Calculations on triclinic C12H9Cl2N3O4 (space group P-1, no. 2) with r2SCAN+rVV10 yield an electron effective mass of 8.10 electron masses.